Computed values

Q: What does DD-RSH-CAM give for S at the Cl position (S<sub>Cl</sub>) in RhTe<sub>6</sub>Cl<sub>3</sub> (space group R-3c) (1 in 12) (remark: doubtful)?
A: The total spin magnetic moment of the cell is 1 μB.

Task: estimate the vdW-DF-cx result for Fe substituting for Pt in NiAs-type PtSn (space group P63/mmc) (1 in 16) (remark: doubtful).
Answer: total spin magnetic moment of the cell 1.967 μB

Q: What does TM give for Bi at the Te position (Bi<sub>Te</sub>) in WMoSe<sub>3</sub>Te (space group P-3m1) (1 in 8) (remark: doubtful: the moment doesn't fit the electron count, so bands are partly filled on this k-mesh)?
A: The total spin magnetic moment of the cell is 0.624 μB and the highest spin moment of any atom is 0.072 μB.

Q: What does optB88-vdW give for a neutral Nb antisite on the Ga site (Nb<sub>Ga</sub>) in Nb<sub>2</sub>Co<sub>2</sub>GaBi (space group I-42d) (24-atom cell) (remark: doubtful: the moment doesn't fit the electron count, so bands are partly filled on this k-mesh)?
A: The total spin magnetic moment of the cell is 1.333 μB and the highest spin moment of any atom is 0.348 μB.

Task: estimate the PBEsol result for Fe substituting for Al in In2AlAs3 (space group P21) (1 in 4) (remark: doubtful: the moment doesn't fit the electron count, so bands are partly filled on this k-mesh).
Answer: total spin magnetic moment of the cell 4.298 μB and highest spin moment of any atom 3.100 μB

Q: What does PBEsol give for a neutral missing F atom (v<sub>F</sub>) (site 5 of 6) in K<sub>2</sub>AsHF<sub>6</sub> (space group P1) (30-atom cell)?
A: The total spin magnetic moment of the cell is 1 μB and the highest spin moment of any atom is 0.216 μB.

Task: estimate the AM05 result for Cl substituting for Se in ScAgSe2 (space group P-421m) (1 in 16) (remark: doubtful: the run may have ended in a false, metastable or unconverged electronic or spin state).
Answer: total spin magnetic moment of the cell 0.001 μB and highest spin moment of any atom 0.000 μB

Q: What does r2SCAN+D3(BJ) give for P_Ru in RuLaBa₂O₆ (space group P1̄) (1 out of 4) (remark: not the ground state)?
A: The total spin magnetic moment of the cell is 9 μB and the highest spin moment of any atom is 1.801 μB.

Q: What does MGGAC give for Au substituting for Mg in MgHfN2 (space group I41/amd) (1 in 8) (remark: doubtful)?
A: The total spin magnetic moment of the cell is 0.905 μB.

Q: What does rVV10 give for Hf substituting for Ca in cubic CaSiO3 perovskite (space group Pm-3m) (1 in 8) (remark: doubtful: the moment doesn't fit the electron count, so bands are partly filled on this k-mesh)?
A: The total spin magnetic moment of the cell is 1.52 μB and the highest spin moment of any atom is 1.001 μB.

Q: What does PBEsol give for Pt at the Zn position (Pt<sub>Zn</sub>) in zinc orthosilicate phase II (1 in 8)?
A: The total spin magnetic moment of the cell is 2 μB.

Task: estimate the HSE06 result for Re at the Tc position (Re<sub>Tc</sub>) in Ag<sub>2</sub>TcI<sub>6</sub> (space group R-3) (1 in 4) (remark: doubtful: the cells may be in different spin or electronic states, so their differences needn't come from the stated change).
Answer: total spin magnetic moment of the cell 6 μB